Computed values

o-HfO2 (space group Pca21, no. 29), oxygen self-interstitial complexed with a zirconium-for-hafnium substitution, charge -1, spin 1/2, about C1 symmetry, nucleus: Hf with 7 O at 2.05 to 2.22 Å, 2.07 Å from the atom with the most spin by r2SCAN on HSE06 geometries (remark: this charge is never the stable one; the electron may be partly the host's own; the isotropic part lacks core polarization) => isotropic ¹⁷⁷Hf hyperfine coupling a -11.5 MHz, axial ¹⁷⁷Hf hyperfine coupling b (A∥ = a + 2b) -0.44 MHz
hafnon (HfSiO4), nitrogen-for-oxygen substitution complexed with a nitrogen-for-oxygen substitution, charge -1, spin 1/2, about C1 symmetry, nucleus: Hf with 2 N at 2.03 to 2.24 Å and 6 O at 2.15 to 2.36 Å, 2.24 Å from the atom with the most spin by PBEsol on HSE06 geometries (remark: this charge is never the stable one; the isotropic part lacks core polarization) => isotropic ¹⁷⁷Hf hyperfine coupling a -17.2 MHz, axial ¹⁷⁷Hf hyperfine coupling b (A∥ = a + 2b) -0.60 MHz
HfZrO4 (space group Pc, no. 7), yttrium-for-zirconium substitution, polar orthorhombic phase, Hf and Zr in alternate (001) planes, charge 0, spin 1/2, about C1 symmetry, nucleus: Hf with 7 O at 2.03 to 2.28 Å, 4.53 Å from the atom with the most spin by DD-PBE0 on HSE06 geometries (remark: a lower, rearranged state exists; the isotropic part lacks core polarization) => isotropic ¹⁷⁷Hf hyperfine coupling a 1.43 MHz, axial ¹⁷⁷Hf hyperfine coupling b (A∥ = a + 2b) 2.04 MHz